Task: estimate the HISS result for an O vacancy with added 2 F near the interface of SiO2 on Si(001) (model 3) (0.3 Å deep in Si, measured from interface 1) (remark: one site in one model; shallow levels aren't counted; includes a wider rearrangement of the stack).
Answer: stable charge across the gap of Si 0.00 e

Task: estimate the r2SCAN result for a regular Hf atom (as a self-trapping site) near the interface of HfO2/SiO2 on Si(001) (2.8 Å into the amorphous HfO2 from interface 3, the second interface of SiO2 with HfO2, at a site bonded to 5 O) (remark: one site in one model; shallow levels aren't counted).
Answer: stable charge across the gap of Si 0.00 e